Computed values

gallium germanide (Ga3Ge2) (R-3m, no. 166), on the lattice of Ga3Sn2 by DFT-PBEsol -> calculated band gap 0.00 eV